Computed values

Compound  System  Functional  Remark  Result
hydroxylated α-cristobalite SiO2(101) (4.9 OH/nm², single silanols)  etch step (*CH2)SiF3 + HF(g) + NH3(g) → *CH3 + NH3(g) + SiF4(g) (HF breaking the last Si-C back bond, with NH3 as the proton's relay), 1.63 nm² cell  HSE06-D3(BJ)//r²SCAN+rVV10 with a ωB97M-V cluster correction  r2SCAN+rVV10 missed its lab check on barriers; a barrierless path may exist; a higher saddle may lie on the way; the saddle covers only a later part of the step  relative TS energy (separated reactants = 0) 0.08 eV
β-Si3N4(0001) (NH2: 6.0 nm⁻², NH: 6.0 nm⁻²)  etch step (*N)2(*NH)Si(CH3) + HF(g) + H2O(g) → (*N)2SiF(CH3)···*NH2 + H2O(g) (HF adding across the Si-N back bond (to *NH), with H2O as the proton's relay), 1.50 nm² cell  HSE06-D3(BJ)//r²SCAN+rVV10 with a CCSD(T) cluster correction  r2SCAN+rVV10 missed its lab check on barriers  relative TS energy (separated reactants = 0) 0.23 eV; reverse activation energy from an intermediate 0.42 eV